| Compound | Space group | Case | lab value | Functional | Remark | Specific surface energy [J/m^2] |
|---|---|---|---|---|---|---|
| KLaTi2O6 | I-42m | (100) surface, 10.9 Å film | - | MACE-MPA-0 (machine-learned potential) | - | 0.7 |
| (110)-oriented Fe₂Co₃Al surface | No. 123 | 6.1 Å thick film | - | EAM (force field) | - | 1.7 |
| (100)-oriented ScGaN₂ surface | No. 31 | 8.3 Å thick film | - | PBEsol | - | 1.5 |
| (010)-oriented In₃GaN₄ surface | No. 8 | 8.6 Å thick film | - | MACE-MPA-0 (machine-learned potential) | - | 1.3 |
| (001)-oriented rock-salt LaAs surface | No. 225 | 12.2 Å thick film | - | PBEsol | - | 0.7 |
| (001)-oriented CsBSe₃ surface | No. 14 | 11.8 Å thick film | - | PBEsol | - | 0.3 |
| (11-20)-oriented hexagonal MoP surface | - | 6.4 Å thick film | - | LDA | - | 2.8 |
| (11-20)-oriented Al₂O₃ surface | No. 160 | 10.6 Å thick film | Al2O3 (phase not stated): mean surface energy = 0.9 J/m² | rigid-ion Morse (force field) | - | 2.5 |
| Mg | Fm-3m | (001) surface, 11.3 Å film | Mg (P63/mmc): mean surface energy = 0.79 J/m² | PET-OMAD-S (machine-learned potential) | - | 0.7 |
| Cs2HfCl6 | Fm-3m | (111) surface, 6.0 Å film | - | PET-MAD-S 1.6 (machine-learned potential) | - | 0.1 |
| (111)-oriented vacancy-ordered double perovskite Cs₂SnI₆ surface | - | 20.0 Å thick film | - | MACE-MPA-0 (machine-learned potential) | - | 0.0 |
| (001)-oriented rock-salt PbTe surface | No. 225 | 19.3 Å thick film | - | r2SCAN | doubtful: it includes the strain energy of another functional's geometry | 0.2 |
| (010)-oriented CrTaO₄ surface | No. 65 | 9.8 Å thick film | - | PBEsol | - | 0.7 |
| HfTiSi4 | Amm2 | (010) surface, 3.6 Å film | - | PBE | - | 1.9 |
| (001)-oriented KNaTe surface | No. 62 | 4.6 Å thick film | - | PBEsol | - | 0.3 |
| Sc5InN6 | C2/m | (100) surface, 9.6 Å film | - | SevenNet-0 (machine-learned potential) | - | 2.3 |